compound, space group, system, theory, remark, result
"Si(100)-(2×1), with one H on each dimer atom, after adding 5.1 HF per nm²", -, "one impact of a neutral 25 eV Ar atom, target at 0 K, bombarded at normal incidence, line of incidence 1.55 Å from F (0.4 Å above the surface) and 1.44 Å from Si (0.5 Å deep), depth zero at the highest host atom, negative on the vacuum side", r2SCAN molecular dynamics, "one trajectory, not a mean", distance from the projectile to its nearest atom (at 1.2 fs) 3.26 Å; distance from the projectile to its nearest atom (at 7.1 fs) 2.71 Å; distance from the projectile to its nearest atom (at 13 fs) 2.22 Å; distance from the projectile to its nearest atom (at 19 fs) 1.93 Å; distance from the projectile to its nearest atom (at 21.5 fs) 1.91 Å; distance from the projectile to its nearest atom (at 25.4 fs) 2.00 Å
"polar orthorhombic (Pca21) HfO2 with Y on 12.5% of the cation sites and compensating vacancies on 3.12% of the O sites, with the dopants filling adjacent cation planes in turn, normal to the polar phase's b axis", -, "stress-free, Hf28Y4O62 cell", DFT (LDA), -, mean static permittivity (at fixed strain) 22.0; static permittivity along the long axis a (at fixed strain) 19.6; static permittivity along b (at fixed strain) 22.6; static permittivity along the polar axis c (at fixed strain) 23.8
solid Ga(C5H7O3)3 (C5H7O3 has SMILES COC(=O)C=C(C)[O-]), -, "hypothetical molecular crystal built by substitution into the Al analogue's structure, P-1, 2 f.u. per primitive cell", r2SCAN-D4//rev-vdW-DF2, "the same calculation in rev-vdW-DF2 missed its lab check on differences between like compounds; melting and decomposition are ignored; this method overstates metal-organics' vapor pressures, on average over tenfold; a very soft mode may overstate the entropy and pressure", log10 of the vapor pressure in Pa (25 °C) -2.6; log10 of the vapor pressure in Pa (75 °C) 0.7; log10 of the vapor pressure in Pa (125 °C) 3.1; log10 of the vapor pressure in Pa (175 °C) 5.0; sublimation temperature at a vapor pressure of 1 Torr 376 K
amorphous form of Ga2O3, -, "O atom (bonded to 3 Ga; 2.77 Å from the defect) at an O vacancy with one H 3.0 Å away (charge -1; as H on metal; the missing O was bonded to 3 Ga; the metals nearest to the vacant site are Ga at 1.0 Å, Ga at 1.8 Å, Ga at 2.5 Å, Ga at 3.0 Å and Ga at 3.2 Å)", HSE06 on r2SCAN geometries, such values missed their lab check; a learned potential made the glass; metals trap two of the electrons; includes a lasting rearrangement of the glass, quadrupole coupling C_Q of ¹⁷O 4.83 MHz
defect complex of an oxygen vacancy and an added hydrogen atom near the a-Al2O3/a-SiO2 heterointerface, -, 0.5 Å into the a-SiO2 from interface 1, HISS, one site in one model; the defect moves or rebonds away from this site; includes a wider rearrangement of the stack; not checked against measurements, binding energy (positive if bound) relative to a free H atom (charge 0 before and after) 1.45 eV; binding energy (positive if bound) relative to a free H atom (charge -1 before and after) 4.18 eV; binding energy (positive if bound) relative to a free H atom (Fermi level at the CBM of amorphous Al2O3) 2.64 eV
Cl/Mo(110) at a coverage of 7.2 atoms/nm², -, "recoil ejection of MoCl2 from the surface, kick along the outward normal to the group MoCl2 as a whole with ligands that it shared with its neighbours, which has 10 Mo-Mo and 4 Cl-Mo bonds to the surface and whose Mo lies 1.90 Å below the highest atom, 0.84 nm² cell at 0 K", r2SCAN+rVV10 on r2SCAN geometries, the same calculation in r2SCAN missed its lab check on differences between elements' cohesive energies, frozen-atom removal energy (to take neutral MoCl2 far away with every atom frozen) 11.04 eV
the aqueous cleavage of the Si-N bond of SiCl(OH)2-NHSiH3 (a cluster model of nitride with leftover Cl) by HF2⁻, -, "3 further explicit waters, etchant at 1 mol/L, associative path", ωB97M-V/C-PCM//B3LYP-D4, this method missed its lab check, "Gibbs energy of the reactant complex relative to the separated reactants (25 °C) 2.5 kJ/mol; Gibbs energy of the intermediate relative to the separated reactants (adduct, 25 °C) -12.4 kJ/mol; Gibbs energy of the second transition state relative to the separated reactants (Si-N breaks, 25 °C) 0.0 kJ/mol; Gibbs energy of the product complex relative to the separated reactants (25 °C) -60.0 kJ/mol"
HfZrO4, #7, "N_{i}, spin magnetic moments of 0 and 1 μB in charge states +5 and +4, respectively, metastable in charge state +5", DFT-HSE06, one charge is never the lowest (negative U); an unsure charge correction; a lower structure may be missing; the host itself traps this carrier about as well, transition level above valence band (+5/+4) 0.29 eV; transition level below conduction band (+5/+4) 5.33 eV
reaction Ir(EtCp)(chd)* → Ir(chd)* + (EtCp)* on Ir(111) precovered with 5.6 CO per nm², -, "1.61 nm² cell, chd: 1,3-cyclohexadiene", harmonic transition-state theory on RPBE//rev-vdW-DF2, "any barrier to entering the layer is left out; DFT didn't follow the whole path; the saddle is mainly another motion than the bond's breaking; may be too fast, as any rise to the separated fragments isn't counted", "log10 of the reaction probability per collision from the gas (300 °C, if the layer doesn't block it) -31.7"
the reaction Ti(N(CH3)2)2Cl2* → Ti(CH3NCH2)(N(CH3)2)Cl2* + H* on Al-terminated γ-TiAl(110) precovered with 6.6 H per nm², -, 1.37 nm² cell, harmonic transition-state theory on rev-vdW-DF2, "this method missed its lab check on clean surfaces' barriers; the layer has a lower arrangement that the search missed; counts from the reactant's rearranged layer; the top may be too high, as its layer is in a higher form than the reactant's; may be too fast, as any rise to the separated fragments isn't counted", "log10 of the reaction probability per collision from the gas (300 °C, if the layer doesn't block it) -0.2"
amorphous Ga-Zn-O with Ga:Zn = 1:1, -, "Ga atom (with a share of the trapped electrons; neighbours O at 1.87, 1.89 and 1.90 Å; nearest metal Ga at 2.54 Å; 1.51 Å from the defect) at an O vacancy (charge 0; the missing O was bonded to 3 Ga; nearest metals Ga at 1.5 Å, Ga at 1.9 Å, Ga at 2.1 Å, Zn at 3.2 Å and Zn at 3.6 Å)", HSE06 on r2SCAN geometries, such values missed their lab check; a learned potential made the glass; includes a lasting rearrangement of the glass, quadrupole coupling C_Q of ⁷¹Ga -13.7 MHz; field-gradient asymmetry η 0.57
tetragonal P42/nmc Hf0.5Zr0.5O2 with Cr substituting 12.5% of the cation sites and charge-compensating vacancies on 3.12% of the O sites, -, "zero pressure, one Hf14Zr14Cr4O62 SQS", HSE06 on r2SCAN+rVV10 geometries, "not checked against measurements; the tetragonal cell is distorted, and is tetragonal only on average", calculated band gap (counting any defect levels) 4.02 eV
solid Fe(C8H14NO)2 (C8H14NO has SMILES CC([O-])=CC(C)=NC(C)C), -, "molecular crystal, space group Iba2, 4 formula units per primitive cell", r2SCAN+rVV10//rev-vdW-DF2, the same calculation in rev-vdW-DF2 missed its lab check on differences between like compounds; melting and decomposition are ignored, log10 of the vapor pressure in Pa (25 °C) -6.6; log10 of the vapor pressure in Pa (125 °C) -0.5; log10 of the vapor pressure in Pa (175 °C) 1.6; log10 of the vapor pressure in Pa (225 °C) 3.2; sublimation temperature at a vapor pressure of 1 Torr 464 K
CoAl, #221, "free-standing [111] nanowire (d = 1.47 nm), 74 atoms per unit cell, composition Al37Co37", RPBE on rescaled PBEsol geometries, not checked against measurements, excess energy over the bulk crystal (0 K) 0.434 eV/atom; excess energy per nominal surface area (0 K) 2.20 J/m²
NiSi2, #225, "K diffusing by the vacancy mechanism, substitutional on the Si site, paired with V_Si", optB86b-vdW on r2SCAN geometries, not checked against measurements; activation energies built on it missed their lab check, migration barrier (in all three dimensions) 2.17 eV; top of the highest hop in which the guest moves (above the lowest guest-vacancy pair) 2.17 eV
Sn diffusion along the coincidence-site-lattice interface between Rh(111) and O-terminated α-quartz SiO2(0001), -, "lattices matched 13:4 by surface cells, in-plane rotation 13.9°, SiO2 lattice strained to fit by -1.5% and -1.5%", DFT-r2SCAN, "this method missed its lab check; an idealized interface; metastable, as the host can rebuild around the defect", energy of the Sn interstitial or interstitialcy above the most stable state of Sn there 0.62 eV